{"formula": "titanium nitride Ti2N", "sg": "P42/mnm, no. 136", "case": "migration of the Cl interstitial, at rest Cl takes a site of N and pushes that atom out", "xc": "PBEsol on rescaled r2SCAN geometries", "remark": "not checked against measurements; the lowest interstitial has a host atom off its site, which may take a high barrier to reach; in the undisturbed crystal it would dissolve less, bind to vacancies more strongly and perhaps move faster; reaching this path from the most stable site may cost more", "migration barrier for diffusion in three dimensions (without zero-point energy) [eV]": 2.81, "migration barrier for diffusion in three dimensions (with zero-point energy from r2SCAN) [eV]": 2.80}